First-principles data

Crystal, System, Functional, Remark, EFS relative to neutral site + H₂(g) [eV]
intact Si–O bond near the interface between Si₄O₅N₂ and Si(001), "1.4 Å into the amorphous Si4O5N2 from interface 1, total charge 0, reaction: among the atoms of Si-O + H2, a step that breaks H-H and forms Si-H and O-H", r2SCAN+rVV10, one path at one site in one model; the products have a lower arrangement; not checked against measurements, 1.50